Simulation summary

At the HSE12 level, Eu2CN2Cl2(100) in C2/m (film thickness 4.7 Å) shows an electron affinity χ of 1.3 eV.

According to DFT-HSE06, the (110) surface of YPd2Sn in Fm-3m (4.7 Å film) has a WF of 3.2 eV.

At the DFT-r2SCAN level, Ti2FeCoSb2(11-20) in R3m (film thickness 8.2 Å) (remark: doubtful) shows an IP of 4.2 eV.

According to DFT-HSE06, Br substituting for Mg in MgO2 in Pa-3 (1 in 8) (remark: doubtful: it includes the strain energy of another functional's geometry) has a substitution energy E_sub of 10.6 eV.

According to DFT-HSE06, Lu2O2Se(11-20) in P-3m1 (film thickness 5.6 Å) has an average nearest-neighbor distance of 2.301 angstrom, a film thickness (nucleus to nucleus) of 4.236 angstrom and a smallest interatomic separation of 2.120 angstrom.

According to DFT-PBEsol, AgZnGa(11-20) in P3m1 (film thickness 4.4 Å) has a density of states within about 0.2 eV of the Fermi energy of 0.343 states/eV per atom.

According to DFT-HSE06, K2SnSeTe in P21/m has a ΔE_f of -0.9 eV atom⁻¹.

According to r²SCAN+D3(BJ)-ATM, neutral H_i in Rb2AgCuBr4Cl2 in I4/mmm (40 atoms per supercell, pure elements as reference) (remark: doubtful) has a formation energy of 0.2 eV.

According to optB88-vdW, Sc5SiSe4(100) in I4/m (film thickness 12.8 Å) has a WF of 3.4 eV.

According to r²SCAN+rVV10, neutral V_Zr in Zr6NO in R-3 (32 atoms per supercell, pure elements as reference) has a formation energy of 3.7 eV.

According to HSE06+D3, a freestanding sheet of ordered In0.5Ga0.5Te in P3m1 (1-layer) (remark: doubtful) has an electron affinity χ of 3.7 eV.

According to DFT-HSE06, MgHgZnS3 in Imm2 has a calculated band-gap energy of 2.3 eV.

At the DFT-r2SCAN level, Rh4Pd3PtO8 in R-3m shows a density of states within about 0.4 eV of the Fermi energy of 0.184 states/eV per atom and a mixing enthalpy with respect to R-3m RhPdO2 and R-3m RhPtO2 of -0.031 meV/atom.

At the MACE-MPA-0 (machine-learned potential) level, the (110) surface of WVO4 in I41md (4.7 Å film) shows a surface energy of 1.2 J/m^2.

According to DFT-r2SCAN, Mo2CoNi3Si6 in Pm has a density of states within about 0.4 eV of the Fermi energy of 0.491 states/eV per atom and a mixing enthalpy with respect to R3m MoNi2Si3 and R3m MoCo2Si3 of 11.18 meV/atom.

According to DFT-HSE06, the (100) surface of MgCd2SSe2 in Cmc21 (12.6 Å film) has a calculated minimum direct band gap of 2.869 eV.